CaCs2Se2 [Ibam, No. 72] by DFT (PBEsol) -> formation energy from the elements -1.43 eV atom⁻¹
Mg2PtSr [Cmcm, No. 63] by v2-sregTM -> average DOS within approximately ±0.2 eV of the Fermi level 0.563 states/eV per atom
Ru2NiAl3 [P4/mmm], (110) surface, 8.4 Å film by PET-OMat-S (machine-learned potential) -> surface formation energy 1.95 J m-2
Li2O3Ta [C2/m, No. 12], (010)-oriented surface, film 13.2 angstroms in thickness by DFT-LDA -> ionization potential (IP) 3.57 eV